First-principles data

crystal  space group  system  measured  functional  result
rhombohedral Ru₅Ir  R32, No. 155  -  -  DFT (PBEsol)  softest optical mode frequency at q = 0 (negative if unstable) 160.6 cm⁻¹; ρ_ph(300 K) in the ab plane 7.974 μΩ-cm; ρ_c (phonon-limited, 300 K) 6.108 μΩ-cm; λ_ep 0.417; electron mean free path (EMFP) at 300 K 8.423 nm
coloradoite (mercuric telluride)  -  -  band gap 0.0 eV (300 K)  revPBE  computed E_gap 0.00 eV
NaNCO  R3m  at 5 GPa  -  PW91  computed smallest direct gap 4.826 eV
Na3As-type lithium phosphide  -  +1.5% (11-20) biaxial strain  unstrained Li3P (DO18, P63/mmc): a = 4.27, c = 7.6 Å; unstrained Li3P (Na3As type, P63/mmc): density 1.43 g/cm³ (298 K)  DFT (PBEsol)  cell parameter a 4.245 angstrom; lattice parameter c 7.621 angstrom; mass per unit volume 1.460 g/cm^3; average distance from each atom to its closest neighbor 2.480 angstrom; minimum first-shell distance around P 2.432 angstrom; longest P–X distance (X = first-shell neighbor) 2.787 angstrom